compound & case & theory & remark & W 4f7/2 core-level binding energy relative to EF (calibrated against one experimental peak) [eV] & ΔBE(W 4f7/2) vs. the substrate peak [eV] \\
\hline
bare W(110) surface & surface W atom (bonded to 10 W, and to 2 C of the adsorbate; level with the adsorbate-free surface's top heavy atom) beside the adsorbed product of the step W(CO)5* → W(CO)4* + CO* (earlier: W(CO)6 dissociates at its bond to CO), surface coverage 0.88 nm⁻² & PBEsol ΔSCF on r2SCAN+rVV10 geometries & its lab check passed, but had no case like this; the product may have lower forms & 31.08 & -0.31 \\